Calculated properties

We ran HSE06 on monoclinic (P21/c) ZrO2 with Fe on 6.25% of the cation sites and compensating vacancies on 1.56% of the O sites (stress-free, one quasi-random Zr30Fe2O63 cell) (remark: not checked against measurements) and found that its calculated bandgap (counting any defect levels) is 3.81 eV.

We ran LAK on r2SCAN geometries on an O atom (bonded to 3 In at 2.06 to 2.11 Å) in amorphous In-Ga-Zn-O (In:Ga:Zn = 2:1:1) (defect-free, quenched sample 7) (remark: such values missed their lab check; a learned potential made the glass) and found that its C_Q(¹⁷O) is 5.19 MHz.

We ran r2SCAN on r2SCAN+rVV10 geometries on a surface Cu atom (bonded to 9 Cu, and to Mo of the adsorbate; 0.1 Å below the adsorbate-free surface's top heavy atom; one of 2 alike) beside the adsorbed product of the step MoCl3* → MoCl2* + Cl* (earlier: MoCl5 dissociates at its bond to Cl, then the fragment gives Cl to the face) on bare Cu(111) (coverage 1.14 per nm²) (remark: the product may have lower forms) and found that its Cu Bader charge (ground state) is -0.13 e, its atoms-in-molecules (AIM) charge on Cu with the core vacancy present and its charge counted is 0.36 e and its range of initial-state Cu 2p3/2 core-level shifts among like atoms (max − min) is 0.09 eV.

We ran rev-vdW-DF2 on loss of one H atom from adsorbed CH2CHCH to the surface, forming CHCHCH* and H*, on Si-terminated TiSi2 (C54) (111) (remark: the surface itself rearranges) and found that its transition-state C–H bond length for the bond being broken is 1.47 angstrom, its abs(ν_imag) at the TS, rigid slab is 880 cm^-1, its q_Bader(ads) at the TS is -1.87 e and its ZPE correction to E_a,fwd is -0.15 eV.

When a Cl-for-O substitution in B-Ta2O5 (on the 4e site with 2 Ta neighbours at a mean 1.91 Å) is calculated with r2SCAN with HSE06 band edges (remark: a further charge may be stable; this method missed its lab check), the highest stable charge state is 1 e and the lowest stable net charge is 0.00 e.

When the Al vacancy on Al-terminated D023 Al3Zr(001) (ideal cut, lowest-energy termination) is calculated with r2SCAN (remark: not checked against measurements; this ideal face wouldn't be stable in equilibrium), the Vineyard effective frequency is 4.3 THz and the magnitude of the transition-state imaginary frequency ν‡ is 0.2 THz.

When a free-standing (100) film of 6 cation layers cut from θ (C2/m) Al2O3 (indexed on a 11.8 × 2.9 × 5.6 Å cell, 2×1 cell, with 2 HCl taken up on each face per 33 Å² cell) is calculated with r2SCAN+rVV10 (remark: the same calculation in HSE06 missed its lab check; some molecules are loosely bound and turn easily; sensitive to the arrangement of H; the k-mesh can miss a band edge), the depth of the bulk valence band maximum below the average of the two surface vacuum levels is 9.01 eV.

We ran r2SCAN+rVV10 on a 5-atom Mo cluster on single-layer hexagonal BN (lowest heaped or upright form) and found that its shortest Mo-Mo bond length in the cluster is 2.16 angstrom, its shortest distance to a surface N atom is 2.30 angstrom, its sum of the Bader charges of the cluster atoms is 0.68 e, its net Hirshfeld spin moment of the cluster is 0.1 μ_B and its E_adh (vs. isolated cluster at its as-adsorbed geometry, positive if bound) is 2.02 eV.